Simulation summary

DFT-r2SCAN run on HfFeNi₄ (F4̄3m, cubic) finished: electrons per atom (filled shells, Hf 5d) = 3.3, band centre from the Fermi level (filled shells, Hf 5d) = -2.99 eV, electrons per atom (filled shells, Fe 3d) = 6.5, band centre from the Fermi level (filled shells, Fe 3d) = -3.56 eV, electrons per atom (filled shells, Ni 3d) = 8.8, band centre from the Fermi level (filled shells, Ni 3d) = -2.33 eV
DFT-r2SCAN run on K₂ZnHfO₄ (I4̄, tetragonal) finished: electrons per atom (filled shells, O 2p) = 5.1, band centre from the valence band top (filled shells, O 2p) = -1.61 eV
DFT-r2SCAN run on K₂UGeO₆ (P4₂/m, tetragonal) finished: electrons per atom (filled shells, Ge 4s) = 0.6, band centre from the valence band top (filled shells, Ge 4s) = -6.48 eV, electrons per atom (filled shells, Ge 4p) = 1.0, band centre from the valence band top (filled shells, Ge 4p) = -3.43 eV, electrons per atom (filled shells, O 2p) = 4.8, band centre from the valence band top (filled shells, O 2p) = -1.96 eV
r2SCAN+U run on NpPu2F11 (Ibam) finished: electrons per atom (filled shells, Pu 5f) = 4.8, band centre from the Fermi level (filled shells, Pu 5f) = -2.19 eV, electrons per atom (filled shells, F 2p) = 5.5, band centre from the Fermi level (filled shells, F 2p) = -5.21 eV
DFT-r2SCAN run on Dy₄Si₃S₁₂ (P2₁/c, monoclinic) finished: electrons per atom (filled shells, Dy 5d) = 1.7, electrons per atom (filled shells, Si 3p) = 2.2, electrons per atom (filled shells, S 3p) = 4.7, band centre from the valence band top (filled shells, S 3p) = -2.26 eV
DFT-r2SCAN run on hexagonal perovskite Ba₃MgSb₂O₉ finished: electrons per atom (filled shells, O 2p) = 5.2, band centre from the valence band top (filled shells, O 2p) = -1.81 eV
DFT-r2SCAN run on Zr₄CrBi₂ (I4/mcm, tetragonal) finished: electrons per atom (filled shells, Zr 4d) = 3.0, band centre from the Fermi level (filled shells, Zr 4d) = -1.56 eV, electrons per atom (filled shells, Cr 3d) = 5.0, band centre from the Fermi level (filled shells, Cr 3d) = -1.60 eV, electrons per atom (filled shells, Bi 6s) = 1.7, band centre from the Fermi level (filled shells, Bi 6s) = -10.88 eV
DFT-r2SCAN run on Nb₃AsS₃ (P6₃/m, hexagonal) finished: electrons per atom (filled shells, S 3p) = 4.4, band centre from the Fermi level (filled shells, S 3p) = -4.20 eV
DFT-r2SCAN run on Ta3Rh (Pm-3n) finished: electrons per atom (filled shells, Ta 5d) = 4.0, band centre from the Fermi level (filled shells, Ta 5d) = -2.45 eV, electrons per atom (filled shells, Rh 4d) = 8.1, band centre from the Fermi level (filled shells, Rh 4d) = -3.41 eV
DFT-r2SCAN run on Mg4In5Ga (P4/mmm) finished: electrons per atom (filled shells, In 5s) = 1.4, band centre from the Fermi level (filled shells, In 5s) = -5.32 eV, electrons per atom (filled shells, In 5p) = 2.6, band centre from the Fermi level (filled shells, In 5p) = -3.18 eV, electrons per atom (filled shells, Ga 4s) = 1.4, band centre from the Fermi level (filled shells, Ga 4s) = -4.96 eV
r2SCAN+rVV10 run on Fr2UO2S2 (C2/m) finished: electrons per atom (filled shells, U 6d) = 2.3, band centre from the valence band top (filled shells, U 6d) = -3.80 eV, electrons per atom (filled shells, U 5f) = 2.7, band centre from the valence band top (filled shells, U 5f) = -2.05 eV, electrons per atom (filled shells, O 2p) = 4.4, band centre from the valence band top (filled shells, O 2p) = -3.40 eV
DFT-r2SCAN run on TiNiPt2 (P4/mmm) finished: electrons per atom (filled shells, Ti 3d) = 2.8, band centre from the Fermi level (filled shells, Ti 3d) = -3.49 eV, electrons per atom (filled shells, Ni 3d) = 8.9, band centre from the Fermi level (filled shells, Ni 3d) = -2.04 eV, electrons per atom (filled shells, Pt 5d) = 8.9, band centre from the Fermi level (filled shells, Pt 5d) = -4.49 eV
r2SCAN+U run on Fe₁₇InO₂₄ (Imm2, orthorhombic) finished: electrons per atom (filled shells, Fe 3d) = 5.9, band centre from the valence band top (filled shells, Fe 3d) = -5.79 eV, electrons per atom (filled shells, In 5s) = 0.5, band centre from the valence band top (filled shells, In 5s) = -6.87 eV, electrons per atom (filled shells, In 5p) = 0.8, band centre from the valence band top (filled shells, In 5p) = -5.38 eV
r2SCAN+rVV10 run on LiInTeSe (Cc, monoclinic) finished: electrons per atom (filled shells, In 5s) = 1.1, band centre from the valence band top (filled shells, In 5s) = -5.63 eV, electrons per atom (filled shells, In 5p) = 1.6, electrons per atom (filled shells, Te 5s) = 1.7, band centre from the valence band top (filled shells, Te 5s) = -10.27 eV, electrons per atom (filled shells, Te 5p) = 4.6
DFT-r2SCAN run on MnCoIrGa (F4̄3m, cubic) finished: electrons per atom (filled shells, Mn 3d) = 5.6, band centre from the Fermi level (filled shells, Mn 3d) = -2.97 eV, electrons per atom (filled shells, Co 3d) = 7.8, band centre from the Fermi level (filled shells, Co 3d) = -2.25 eV, electrons per atom (filled shells, Ir 5d) = 8.1, band centre from the Fermi level (filled shells, Ir 5d) = -3.40 eV
r2SCAN+rVV10 run on Y2AgBi4 (P-4m2) finished: electrons per atom (filled shells, Bi 6p) = 3.5, band centre from the Fermi level (filled shells, Bi 6p) = -2.51 eV